| compound | symmetry | case | functional | remark | result |
|---|---|---|---|---|---|
| Sr4Sb2N | I4/mmm | - | DFT-PBEsol | - | E_form -0.94 eV atom⁻¹ |
| Ba2LaRuO6 | R-3 | N(O) center, 1 in 18 | PBEsol+DMFT | not the ground state | largest screened d-shell local moment in the paramagnetic phase 2.422 Bohr magnetons; largest instantaneous d-shell magnetic moment 2.728 Bohr magnetons |
| InGaP2 | P3m1 | neutral In vacancy, 36-atom cell, from the pure elements | MACE-MPA-0 (machine-learned potential) | - | defect formation enthalpy ΔH_f 2.24 eV |
| (11-20) BaPd2Ge surface | P63/mmc | 4.4 Å film | BLYP | doubtful | WF 2.70 eV |
| IrRh3 | Pm-3m | - | DFT-HSE06 | doubtful: it includes the strain energy of another functional's geometry | E_form 0.00 eV atom⁻¹ |
| Li9SbAs2 | Immm | - | DFT-r2SCAN | - | E_form -0.77 eV atom⁻¹ |
| (110) PdCrO4 surface | I41md | 4.5 Å film | DFT-r2SCAN | - | maximum local spin moment 0.000 Bohr magnetons |
| Cu2CdSnS2Se2 | Fmm2 | I(Se) center, 1 in 8 | BLYP | doubtful: it includes the strain energy of another functional's geometry | ΔE_sub 0.61 eV |
| Au4Sn2Bi3 | C2/m | - | DFT-HSE06 | - | calculated band-gap energy 0.00 eV |
| Bi3SbTe2 | C2/c | - | DFT-HSE06 | - | electronic density of states near the Fermi level (within about 0.4 eV) 0.534 states/eV per atom |
| (110) TaAu2Cu surface | P4mm | 4.1 Å film | DFT-PBEsol | - | γ_surf 1.76 J/m² |
| Nb8Pd | I4/mmm | neutral N interstitial, 27-atom cell | DFT-HSE06 | - | electronic density of states near the Fermi level (within about 0.4 eV) 0.658 states/eV per atom |